Simulation summary

crystal	symmetry	theory	computed bandgap [eV]	experiment
MgSe	R3m	HSE06	3.63	MgSe (zincblende, F-43m): band gap = 4.0 eV